| Crystal | System | Theory | Remark | Result |
|---|---|---|---|---|
| amorphous SiO₂ bearing 1.4 free OH groups per nm² | reaction Si(OCH3)2* + CH3OH(g) → Si(OCH3)3* + H* (on O) at a top Si atom (originally bonded to 4 O), periodic surface cell, 1.45 nm² in area | r2SCAN+rVV10 | not checked against measurements; a state may be metastable; another Si also takes a fifth neighbour, which the equation doesn't show; one patch of a glass that a learned potential made; the site is in a strained three-membered ring; the surface is metastable, as it has a lower form | energy change on ligand uptake -0.96 eV |
| hydroxylated monoclinic HfO₂(1̄11) with terminal and bridging OH densities of 2.3 and 2.3 nm⁻² respectively | band of the bend of CH bonded to two C and Ru (mixed with the C-C stretch of CH bonded to two C and Ru; the 3rd highest in wavenumber of 6 such; 2 modes per cell) at the reacting site after the step O-H* + RuCp2 → O-Ru(C5H5)* + CpH, computational cell 1.3 nm² in area | r2SCAN+rVV10 | such values missed their lab check in r2SCAN+rVV10; the product may have lower forms | lowest harmonic normal-mode frequency within the band 1062 1/cm; upper end of the band's harmonic frequency range 1073 1/cm |